Simulation summary

r2SCAN predicts that a pair of substitutional Al and Ti atoms on the Mo sublattice of Mo (molybdenum) (space group #229) (108-site supercell, 5.23 Å apart on lattice sites 5.23 Å apart, no shared host neighbours) has a shortest Ti-Mo distance of 2.74 Å and a displacement of Ti off the lattice site of 0.00 Å.